Calculated properties

| Crystal | Symmetry | Method | Result |
|---|---|---|---|
| SrYZn₂Ga₂ | No. 164 | MACE-MPA-0 (machine-learned potential) | modulus of rigidity (Hill average) 37.25 GPa; modulus of elasticity (Hill average) 89.18 GPa; elastic tensor component C11 126.5 GPa; elastic tensor component C12 26.58 GPa; elastic tensor component C13 25.97 GPa; elastic tensor component C33 59.09 GPa |
| Ba₂Ag₂Zn₄GaPb | No. 5 | PET-MAD-S 1.6 (machine-learned potential) | modulus of rigidity (Hill average) 18.19 GPa; modulus of elasticity (Hill average) 48.01 GPa; ω_max(Γ) of the simulation cell 181.8 cm-1; Poisson's ratio from the Hill-averaged bulk and shear moduli 0.320; longitudinal acoustic velocity (polycrystalline average) 3.105 km/s; polycrystalline transverse sound velocity 1.598 km/s |
| TaW₂Mo | No. 71 | EAM (force field) | modulus of rigidity (Hill average) 121.3 GPa; modulus of elasticity (Hill average) 314.7 GPa; Poisson's ratio from the Hill-averaged bulk and shear moduli 0.297; longitudinal acoustic velocity (polycrystalline average) 5.062 km/s; polycrystalline transverse sound velocity 2.718 km/s; Debye characteristic temperature from elastic data 356.4 K |
| Al₂Ga₃N₃As₂ | No. 5 | PET-MAD-S 1.6 (machine-learned potential) | modulus of rigidity (Hill average) 72.33 GPa; modulus of elasticity (Hill average) 181.1 GPa; ω_max(Γ) of the simulation cell 632.5 cm-1; mixing energy relative to Ga₅N₃As₂ and Al₅N₃As₂ in the C2 structure 17.49 meV/atom; Poisson's ratio from the Hill-averaged bulk and shear moduli 0.252; HV (empirical estimate) 10.92 GPa |
| Ba₃Sb₂P | No. 189 | PBEsol | modulus of rigidity (Hill average) 15.86 GPa; modulus of elasticity (Hill average) 41.15 GPa; elastic tensor component C11 51.28 GPa; elastic tensor component C12 27.36 GPa |
| CsKAl₂Te₄ | No. 5 | PET-OMAD-S (machine-learned potential) | modulus of rigidity (Hill average) 4.98 GPa; modulus of elasticity (Hill average) 13.20 GPa; ω_max(Γ) of the simulation cell 348.0 cm-1; Poisson's ratio from the Hill-averaged bulk and shear moduli 0.324; longitudinal acoustic velocity (polycrystalline average) 2.172 km/s; polycrystalline transverse sound velocity 1.109 km/s |
| KIrS₂ | No. 166 | MACE-MPA-0 (machine-learned potential) | modulus of rigidity (Hill average) 35.67 GPa; modulus of elasticity (Hill average) 90.68 GPa; elastic tensor component C11 150.9 GPa; elastic tensor component C12 41.17 GPa; elastic tensor component C13 35.14 GPa; elastic tensor component C33 89.59 GPa |
| LaPd₂Rh₂Hg | No. 44 | MACE-MPA-0 (machine-learned potential) | modulus of rigidity (Hill average) 33.94 GPa; modulus of elasticity (Hill average) 92.44 GPa; ω_max(Γ) of the simulation cell 215.3 cm-1; mixing energy relative to LaPd₄Hg and LaRh₄Hg in the F-43m structure 29.69 meV/atom; Poisson's ratio from the Hill-averaged bulk and shear moduli 0.362; longitudinal acoustic velocity (polycrystalline average) 3.755 km/s |